At the DFT-HSE06 level, neutral interstitial O in fluorite-type VH2 (supercell of 24 atoms) shows an electronic DOS in a window of about ±0.4 eV centered on the Fermi energy of 0.126 states/eV per atom, a spin polarization P close to the Fermi level of -30.33 % and a net magnetic moment of the simulation cell (spin only) of 12.02 μ_B.
At the r2SCAN+SOC level, K substituting for Ba (3-fold site) in Ba4O3 (space group R-3m) (1 in 16) shows an electronic DOS in a window of about ±0.4 eV centered on the Fermi energy of 0.335 states/eV per atom.
At the DFT-HSE06 level, a neutral Au vacancy (site 2 of 5) in orthorhombic BaCaAu10 (space group Pmmm) (supercell of 24 atoms) shows an electronic DOS in a window of about ±0.4 eV centered on the Fermi energy of 0.299 states/eV per atom.
According to DFT-HSE06, Bi substituting for Te in trigonal SnMoSe3Te (space group P3m1) (on 1 of 4 sublattice sites) has an electronic DOS in a window of about ±0.4 eV centered on the Fermi energy of 0.175 states/eV per atom.
At the r2SCAN+SOC level, a neutral Pt antisite on the La site in tetragonal La2Pt3NiSi4 (space group P-4m2) (supercell of 30 atoms) shows an electronic DOS in a window of about ±0.4 eV centered on the Fermi energy of 0.468 states/eV per atom.
At the SG4 level, Ir substituting for Co (site 1 of 2) in orthorhombic Co2NiCuAl4 (space group Pmm2) (on 1 of 8 sublattice sites) shows an electronic DOS in a window of about ±0.4 eV centered on the Fermi energy of 0.406 states/eV per atom.
According to r2SCAN+SOC, P substituting for N (site 5 of 5) in tetragonal Hf4Zr3C2N5 (space group I4mm) (20% P doping) has an electronic DOS in a window of about ±0.4 eV centered on the Fermi energy of 0.277 states/eV per atom.
At the DFT-r2SCAN level, cubic ScCuZnAl (space group F-43m) shows an electronic DOS in a window of about ±0.4 eV centered on the Fermi energy of 0.278 states/eV per atom.
According to DFT-PBEsol, cubic TiCoNiGa (space group F-43m) has an electronic DOS in a window of about ±0.4 eV centered on the Fermi energy of 0.892 states/eV per atom, a spin polarization P close to the Fermi level of -1.77 % and a largest local spin magnetic moment μ_spin of 0.123 μ_B.
According to DFT-HSE06, a neutral Nb-on-Mo antisite (site 2 of 4) in NbMo15 (space group Pm-3m) (32-atom cell) has an electronic DOS in a window of about ±0.4 eV centered on the Fermi energy of 0.413 states/eV per atom.
According to DFT-r2SCAN, Sn substituting for Al (site 4 of 6) in AgCu3Al6 (space group P3m1) (1 in 24) has an electronic DOS in a window of about ±0.4 eV centered on the Fermi energy of 0.254 states/eV per atom.
According to DFT-HSE06, ZrCuGeAs (space group P4/nmm) has an electronic DOS in a window of about ±0.4 eV centered on the Fermi energy of 0.155 states/eV per atom.
At the SCAN+rVV10 level, Sb substituting for Te in 1T-HfTe2 (space group P-3m1) (1 in 18) shows an electronic DOS in a window of about ±0.4 eV centered on the Fermi energy of 0.233 states/eV per atom.
According to DFT-r2SCAN, a neutral Ti-on-Zr antisite (site 3 of 4) in Zr5Ti3N4 (space group Pmm2) (36-atom cell) has an electronic DOS in a window of about ±0.4 eV centered on the Fermi energy of 0.502 states/eV per atom.
According to N12, Hf substituting for Ti (4-fold site) in tetragonal BaTi4O6 (space group P4/mmm) (on 1 of 12 sublattice sites) has an electronic DOS in a window of about ±0.4 eV centered on the Fermi energy of 0.440 states/eV per atom.
According to optB88-vdW, a neutral Ir vacancy (site 2 of 2) in hexagonal MoIr6Rh (space group P-6m2) (supercell of 24 atoms) has an electronic DOS in a window of about ±0.4 eV centered on the Fermi energy of 0.985 states/eV per atom.
At the DFT-PBEsol level, cubic PtBiAs (space group P213) shows an electronic DOS in a window of about ±0.4 eV centered on the Fermi energy of 0.261 states/eV per atom.
At the HSEsol level, a neutral Ta antisite on the Ge site (next to 1 Ge, 3 Hf and 5 Ta) in monoclinic Hf2Ta3Ge4 (space group P21/c) (supercell of 36 atoms) shows an electronic DOS in a window of about ±0.4 eV centered on the Fermi energy of 0.288 states/eV per atom.
According to DFT-PBEsol, Np2SO (space group P4/mmm) has an electronic DOS in a window of about ±0.4 eV centered on the Fermi energy of 2.304 states/eV per atom, a spin polarization P close to the Fermi level of 72.54 %, an arithmetic mean of the Voigt and Reuss shear moduli of 78.88 GPa, a polycrystalline Young's modulus (Hill) of 197.9 GPa, a largest local spin magnetic moment μ_spin of 3.118 μ_B and an energy relative to the composition-weighted average of NpS and NpO in their Fm-3m forms of 205.7 meV per atom.
According to r2SCAN+SOC, rhombohedral Ta14AuS2 (space group R-3) has an electronic DOS in a window of about ±0.4 eV centered on the Fermi energy of 0.630 states/eV per atom.
At the DFT-HSE06 level, Ir21AlCd2 (space group Immm) shows an electronic DOS in a window of about ±0.4 eV centered on the Fermi energy of 0.592 states/eV per atom.
According to HISS, a neutral Pt vacancy (next to 2 Cr, 8 Pt and 2 Sb) in CrPt6Sb (space group P4/mmm) (32-atom cell) has an electronic DOS in a window of about ±0.4 eV centered on the Fermi energy of 0.305 states/eV per atom, a spin polarization P close to the Fermi level of 6.28 %, a net magnetic moment of the simulation cell (spin only) of 19.06 μ_B and a largest local spin magnetic moment μ_spin of 3.490 μ_B.
According to HISS, cubic MnFeNiGa (space group F-43m) has an electronic DOS in a window of about ±0.4 eV centered on the Fermi energy of 0.723 states/eV per atom, a spin polarization P close to the Fermi level of -67.09 % and a largest local spin magnetic moment μ_spin of 4.141 μ_B.
At the DFT-HSE06 level, Pt substituting for Ag in cubic Mo6CoAg (space group Pm-3) (on 1 of 4 sublattice sites) shows an electronic DOS in a window of about ±0.4 eV centered on the Fermi energy of 0.564 states/eV per atom, a spin polarization P close to the Fermi level of -3.00 % and a largest local spin magnetic moment μ_spin of 2.359 μ_B.
According to DFT-PBEsol, a neutral Ir vacancy (site 2 of 3) in Sc6Ir5Pt (space group Cmmm) (36-atom cell) (remark: doubtful) has an electronic DOS in a window of about ±0.4 eV centered on the Fermi energy of 0.408 states/eV per atom.
According to PBEsol+U, Sn substituting for Ru in RuCuO4 (space group Pnc2) (1 in 4) (remark: doubtful: a missing or small moment may come from starting with too little spin, or none) has an electronic DOS in a window of about ±0.4 eV centered on the Fermi energy of 0.537 states/eV per atom.
According to vdW-DF3-opt1, monoclinic LaSn (space group P21/m) has an electronic DOS in a window of about ±0.4 eV centered on the Fermi energy of 0.796 states/eV per atom.
According to DFT-PBEsol, a neutral Ge antisite on the Si site (next to 3 Ge, 3 Mo, 2 Si and 2 W) in orthorhombic WMoGe2Si2 (space group Amm2) (supercell of 36 atoms) has an electronic DOS in a window of about ±0.4 eV centered on the Fermi energy of 0.193 states/eV per atom.
At the DFT (LDA) level, tetragonal NbAu4 (space group I4/m) (remark: doubtful: the average over energy may be far from the value at the Fermi level itself, and can even change the other way) shows an electronic DOS in a window of about ±0.4 eV centered on the Fermi energy of 0.774 states/eV per atom.
According to HISS, Sr substituting for Ba in tetragonal Ba2Au4AlGe3 (space group P-4m2) (25% Sr doping) has an electronic DOS in a window of about ±0.4 eV centered on the Fermi energy of 0.349 states/eV per atom.
According to DFT-r2SCAN, Hf substituting for Zr in tetragonal Zr2RhPt3Si4 (space group P-4m2) (on 1 of 8 sublattice sites) has an electronic DOS in a window of about ±0.4 eV centered on the Fermi energy of 0.226 states/eV per atom.
At the DFT (LDA) level, MoMnCo2 (space group P4/mmm) shows an electronic DOS in a window of about ±0.4 eV centered on the Fermi energy of 0.987 states/eV per atom, a spin polarization P close to the Fermi level of 0.46 % and a largest local spin magnetic moment μ_spin of 1.074 μ_B.